{"compound": "Hf0.5Zr0.5O2 in the antipolar Pbca structure, dual-substituted on the cation sublattice with 3.12% La and 3.12% P", "system": "zero external stress, random alloy modelled by one Hf15Zr15LaPO64 SQS", "method": "r²SCAN+rVV10", "Q_Bader(La), mean [e]": 2.15, "Q_Bader(Hf), mean [e]": 2.73, "Q_Bader(Zr), mean [e]": 2.69, "Q_Bader(P), mean [e]": 3.83, "Q_Bader(O), mean [e]": -1.36}